DFT results

Formula & System & Functional & Remark & Result \\
\hline
O_i at the Ge/Si(001) heterointerface & 1.69×10¹⁴ per cm² & r²SCAN & a nearly equal site gives another shift & E(impurity at interface) − E(impurity in bulk Si) -0.06 eV; E(impurity at interface) − E(impurity in bulk Ge) -1.67 eV; partition energy ΔE_part (in Ge relative to in Si) 1.60 eV; change in band offsets (germanium relative to silicon) 0.05 eV \\
amorphous Al2Mg2O5 on Si & - & r²SCAN & a learned potential made the glass; this method failed its lab check & density of the insulating layer 2.834 g/cm^3; optical permittivity of the dielectric 2.681 \\
As in place of Si at the interface of TiSi(111) on Si(001) & 1.12×10¹⁴ per cm² & r²SCAN & an idealized interface; this method failed its lab check & energy at the Si site in the second atomic layer of TiSi relative to the main interface site 0.00 eV; energy for Si-site substitution in the TiSi interior with respect to the main interfacial site 0.63 eV \\
RbCl(100) (Fm-3m)/In2O3(100) (Ia-3) junction & - & r²SCAN+rVV10 & - & shortest distance across the interface 2.51 Å \\